DFT results

CaBiUO2 (I4mm, no. 107) by r²SCAN => enthalpy of formation -2.59 eV/atom
PtCuAl2 (Fm-3m, no. 225) by r²SCAN => enthalpy of formation -0.69 eV/atom
Ru2ZnSi2 (P4/mbm, no. 127) by r²SCAN => enthalpy of formation -0.43 eV/atom
Li2CaMoF8 (I-4, no. 82) by r²SCAN+U => enthalpy of formation -3.27 eV/atom
MgHfZr2 (P4/mmm, no. 123) by r²SCAN => enthalpy of formation 0.00 eV/atom
C6H18Cl2N2O2Zn (P21, no. 4) by r²SCAN+rVV10 => enthalpy of formation -0.33 eV/atom
GaSiTe3 (C2/m, no. 12) by r²SCAN+rVV10 => enthalpy of formation -0.14 eV/atom
Mo13O33 (P1, no. 1) by r²SCAN+U => enthalpy of formation -1.92 eV/atom
HoP5 (P21/m, no. 11) by r²SCAN => enthalpy of formation -0.65 eV/atom
CaAu2Si2 (I4/mmm, no. 139) by r²SCAN => enthalpy of formation -0.51 eV/atom
Sr3LaCu4O8 (Pmc21) by r²SCAN+U => enthalpy of formation -2.12 eV/atom
KNaB2Cl8 (R-3, no. 148) by r²SCAN+rVV10 => enthalpy of formation -1.55 eV/atom
Ba5Pt (Pmma, no. 51) by r²SCAN => enthalpy of formation -0.31 eV/atom
Ba3Zn8In3 (Immm, no. 71) by r²SCAN => enthalpy of formation -0.25 eV/atom
SrLa2Au6 (P6/mmm, no. 191) by r²SCAN => enthalpy of formation -0.84 eV/atom
In2Nb3Cl9 (C2/m) by r²SCAN => enthalpy of formation -1.40 eV/atom
V5Al8 (Cm, no. 8) by r²SCAN => enthalpy of formation -0.25 eV/atom [measured: V5Al8 (I-43m): formation enthalpy = -70 kcal/mol (298 K)]
Zr2NiSi (Amm2) by r²SCAN => enthalpy of formation -0.72 eV/atom
Zr5Ge2 (C2/c, no. 15) by r²SCAN => enthalpy of formation -0.58 eV/atom
W2Mn3Fe (R-3m, no. 166) by r²SCAN => enthalpy of formation 0.14 eV/atom
YScSe3 (C2/m, no. 12) by r²SCAN+rVV10 => enthalpy of formation -2.06 eV/atom
Rh4CuGa3 (Pmmm, no. 47) by r²SCAN => enthalpy of formation -0.60 eV/atom
RbTlThBr6 (P-31c) by r²SCAN+rVV10 => enthalpy of formation -1.73 eV/atom
C5H8O3S2 (P21/c) by r²SCAN+rVV10 => enthalpy of formation -0.39 eV/atom